Computed values

* amorphous InGaZnO_x (In/Ga/Zn molar ratio 3/2/1), O atom (bonded to 2 Ga and 1 Zn at 1.86 to 1.90 Å), defect-free, quenched sample 8: r2SCAN with semicore states (remark: such values missed their lab check; a learned potential made the glass) quadrupole coupling C_Q of ¹⁷O 6.38 MHz
* amorphous InGaZnO_x (In/Ga/Zn molar ratio 2/1/3), O atom (bonded to 2 In and 2 Zn; 2.39 Å from the defect) at interstitial H (charge -1; as H on metal; nearest metals In at 1.8 Å, Zn at 2.4 Å, Zn at 2.5 Å, In at 2.8 Å and Zn at 3.0 Å): LAK on r2SCAN geometries (remark: such values missed their lab check; a learned potential made the glass; usually not the lowest form at this charge) quadrupole coupling C_Q of ¹⁷O 2.02 MHz
* a-Ga-Zn-O (cation ratio Ga:Zn = 1:2), O atom (bonded to 4 Zn at 1.91 to 2.03 Å), defect-free, quenched sample 7: LAK on r2SCAN geometries (remark: such values missed their lab check; a learned potential made the glass) quadrupole coupling C_Q of ¹⁷O -2.22 MHz
* a-Ga-Zn-O (cation ratio Ga:Zn = 1:5), O atom (bonded to 2 Ga and 1 Zn; 3.49 Å from the defect) at an O vacancy (charge +2; the missing O was bonded to 2 Ga and 1 Zn; nearest metals Ga at 2.1 Å, Zn at 2.6 Å, Zn at 3.0 Å, Ga at 3.3 Å and Zn at 3.4 Å): HSE06 on r2SCAN geometries (remark: such values missed their lab check; a learned potential made the glass) quadrupole coupling C_Q of ¹⁷O 5.56 MHz
* amorphous In2O3 (a-In2O3), O atom (bonded to 3 In; 3.79 Å from the defect) at interstitial H (charge -1; as a hydroxyl; nearest metals In at 2.5 Å, In at 2.6 Å, In at 2.8 Å, In at 2.8 Å and In at 3.0 Å): HSE06 on r2SCAN geometries (remark: such values missed their lab check; a learned potential made the glass; it may ionize in a larger cell; metals trap two of the electrons, and in HSE06 such forms are almost never as stable as charge +1; includes a lasting rearrangement of the glass) quadrupole coupling C_Q of ¹⁷O 3.43 MHz
* amorphous InGaZnO_x (In/Ga/Zn molar ratio 2/1/1), O atom (bonded to 2 Ga and 1 Zn; to 1 In, 2 Ga and 1 Zn without the defect; 1.56 Å from the defect) at an O vacancy (charge +2; the missing O was bonded to 1 In, 2 Ga and 1 Zn; nearest metals In at 1.9 Å, Ga at 2.2 Å, Zn at 2.2 Å, Ga at 2.3 Å and Zn at 2.9 Å): r²SCAN (remark: such values missed their lab check; a learned potential made the glass; the sign means little, as η is near 1) quadrupole coupling C_Q of ¹⁷O 3.95 MHz, field-gradient asymmetry η 0.95
* amorphous InGaZnO_x (In/Ga/Zn molar ratio 5/1/6), O atom (bonded to 3 In and 1 Zn at 1.95 to 2.44 Å), defect-free, quenched sample 7: LAK on r2SCAN geometries (remark: such values missed their lab check; a learned potential made the glass) quadrupole coupling C_Q of ¹⁷O 3.75 MHz
* amorphous InGaZnO_x (In/Ga/Zn molar ratio 2/3/1), O atom (bonded to 1 In and 2 Ga; 3.80 Å from the defect) at interstitial H (charge -1; as H on metal; nearest metals In at 1.9 Å, In at 2.0 Å, Ga at 2.7 Å, In at 3.1 Å and Zn at 3.2 Å): LAK on r2SCAN geometries (remark: such values missed their lab check; a learned potential made the glass; usually not the lowest form at this charge; includes a lasting rearrangement of the glass) quadrupole coupling C_Q of ¹⁷O 4.72 MHz